Computed values

formula  symmetry  case  functional  remark  γ_surf [J m⁻²]
Fe6Co  R-3m  (10-14) surface  DFT (r2SCAN)  -  2.7
Y4Se7  P-42m  (001) surface  r2SCAN+rVV10  -  0.6
(150) MgGaF5 surface  C2221, No. 20  -  DFT (r2SCAN)  -  0.8
(10-10) AlHf4N3 surface  P63/mmc, No. 194  -  DFT (PBEsol)  -  2.0
(021) silver metasilicate surface  P212121, No. 19  -  DFT (r2SCAN)  may be polar  0.9
LaMg8Al4  I4/mmm  (111) surface  DFT (r2SCAN)  -  0.8
ZrPt  Cmcm  (111) surface  r2SCAN+rVV10  -  1.9
potassium tetrafluoropalladate(II)  C2/m, No. 12  (001)-oriented surface  r2SCAN+rVV10  -  0.3
(10-10) Pm3Er surface  P63/mmc, No. 194  -  DFT (PBEsol)  -  1.0
PbAl2S4  Cccm  (023) surface  r2SCAN+rVV10  -  0.4
(01-15) NbW4 surface  R-3m, No. 166  -  DFT (r2SCAN)  -  3.3
(211) Ba3Bi5O12 surface  Ia-3d, No. 230  -  DFT (r2SCAN)  -  0.3